Computed values

third transition state in the aqueous cleavage of the Ga-O bond of Ga(OH)2(H2O)-OSn(OH)3 (a cluster model of an oxide of In, Ga, Zn or Sn, such as IGZO or ITO) by HF2⁻, 3 further explicit waters, etchant at 1 mol/L, a path on which the metal first binds the new group; at this point: Ga-O breaks; B3LYP-D4/C-PCM; Ga-O distance (bond to the leaving group): 2.715 Å; magnitude of the imaginary frequency: 65 cm-1
TS1 for Ga–O bond cleavage in Ga(OH)₂(H₂O)-OGa(OH)₂(H₂O) (Ga₂O₃ cluster model) by aqueous HF₂⁻, 3 further explicit waters, etchant at 1 mol/L, a path on which the metal first binds the new group; at this point: Ga-F forms; B3LYP-D4/C-PCM; Ga-O distance (bond to the leaving group): 1.925 Å; magnitude of the imaginary frequency: 75 cm-1; Ga-F distance (forming bond): 2.522 Å; angle between the forming bond and the bond to the leaving group: 71 degrees